Simulation summary

Formula, System, Method, Remark, Result
interface of β-AlIn₀.₂₅Ga₀.₇₅O₃ with β-In₀.₂₅Ga₁.₇₅O₃ (substrate: β-In₀.₂₅Ga₁.₇₅O₃(010)), -, a dielectric-dependent hybrid+SOC, this method failed a lab check: barrier for holes, valence-band offset (first layer minus the second layer) -0.017 eV
P-3m1 HfS2(0001) on P63mc ZnS(10-10), -, r2SCAN+rVV10, -, ideal work of separation 0.29 J/m²; minimum interfacial distance 2.61 Å; interface dipole -0.66 eV
"hydrogen in an interstitial site at the Si(110)/SiO₂ interface, abrupt-interface model", 0.8×10¹⁴ atoms/cm², r2SCAN meta-GGA, another sort of site lies lower; a nearly equal site gives another shift; an idealized interface; this method failed its lab check, E_seg (from bulk Si) -0.28 eV
"tetragonal copper aluminum ditelluride (103)/tetragonal silver indium selenide (103) junction, fit 2", -, r2SCAN+rVV10, -, work of separation W_sep 1.33 J/m²; minimum distance across the interface 2.41 Å; interface dipole -0.23 eV
cubic LaPb₃(100)/tetragonal Ba₂ZrO₄(001) Schottky contact, -, r2SCAN+rVV10 with HSE06 band edges, this method failed a lab check: a barrier's change between two metals on one substrate, Schottky barrier height for electrons 0.74 eV; Schottky barrier height for holes 3.87 eV
interface between thallium(0001) and hafnium oxide (210) (polar orthorhombic hafnia type), -, r2SCAN+rVV10, -, interfacial distance 2.25 Å
interstitial fluorine atom at the interface of SiO₂ grown on (001)-oriented Si₀.₅Ge₀.₅, 1.62×10¹⁴ atoms/cm², HSE06 hybrid DFT, another sort of site lies lower; a lone dopant may differ; an idealized interface; this method failed its lab check, ΔE_seg (Si₀.₅Ge₀.₅ bulk → interface) -1.65 eV
"zirconia with a crystalline nickel overlayer, interfacial oxygen 2 nm⁻²", -, r2SCAN with HSE06 band edges, a learned potential made the glass; doubtful, Schottky barrier height for holes 2.998 eV
amorphous Be0.9La0.1O1.05 on GaN, -, r2SCAN with hybrid band edges, a learned potential made the glass, ΔE_v (barrier for holes from the semiconductor into the insulator) 1.739 eV
interface of SrSn₀.₅Ti₀.₅O₃ with strontium stannate (substrate: PrScO₃(001)), -, a dielectric-dependent hybrid+SOC, -, valence-band offset (first layer minus the second layer) 0.422 eV; calculated energy gap of the first layer 5.014 eV; calculated energy gap of the second layer 4.331 eV
orthorhombic Fe₃Al₂Si₄(010)/hexagonal niobium diboride (10-11) junction, -, r2SCAN+rVV10, -, ideal work of separation 2.47 J/m²; minimum interfacial distance 2.03 Å; contact potential difference Φ(film) − Φ(substrate) -0.65 eV
cubic magnesium aluminate (111)/rhombohedral magnesium titanate (01-12) junction, -, r2SCAN+rVV10, -, ideal work of separation 2.72 J/m²; minimum interfacial distance 1.85 Å; interface dipole -2.27 eV